SbSeCl (C2/m, #12), +1% (100) biaxial strain | HSE06+D3 (remark: without LO-TO splitting) | maximum zone-center phonon frequency (no LO-TO splitting): 241 cm^-1
AuZn2Ga (R3m) | HSE06 | computed energy band gap: 0.0 eV
KMgBiCl6 (P312, #149) | LDA (remark: doubtful) | harmonic mean of the directional hole effective masses: 4.965 m_0
Cs2HfCl4Br2 (I4/mmm) | PBEsol | heat of formation: -2.0 eV per atom
Y2C3N6 (C2/m) | N12 | average high-frequency dielectric constant: 4.394 | static refractive index n(0) averaged over directions: 2.096
TiIrAg2 (P4/mmm, #123) | LDA | net magnetization: 0.0 μB/atom
Zr2MoAu (Fm-3m, #225) | HSE12s (remark: without LO-TO splitting) | maximum zone-center phonon frequency (no LO-TO splitting): 194 cm^-1
InGa2AlP2As2 (Cm, #8) | GW (G0W0@HSE06) | computed energy band gap: 2.0 eV